Computed values

amorphous InGaZnO4 (cooled at 270 K/ps), In atom (bonded to 6 O; 3.91 Å from the defect) at an O vacancy holding one H (charge +1; as H on metal; the missing O was bonded to 2 In and 1 Ga; nearest metals Ga at 1.9 Å, In at 2.1 Å, In at 2.5 Å, Ga at 3.5 Å and In at 3.5 Å); r²SCAN (remark: not checked against measurements; a learned potential made the glass; without the cell's charged background, about 0.2 eV higher per unit of positive charge; with the core hole its sign may differ); In 1s binding energy shift without final-state effects, relative to the In average in the defect-free film: 0.01 eV; In 1s binding energy shift in the initial-state approximation, relative to the same atom without the defect: -0.03 eV